Simulation summary

[PET-OMAD-S (machine-learned potential)] Si₅CGe₄ (R3m, no. 160) (remark: without LO-TO splitting): highest Γ-point phonon frequency = 728 1/cm
[SevenNet-0 (machine-learned potential)] NbSiC₂ (P6₃mc, no. 186) (remark: doubtful: it relaxed to a cell whose proportions differ from the given one's by over 8%; without LO-TO splitting): highest Γ-point phonon frequency = 783 1/cm